First-principles data

With DFT (r2SCAN), we obtain for HfVFe₄ (F4̄3m) a ΔHf of -0.11 eV atom⁻¹.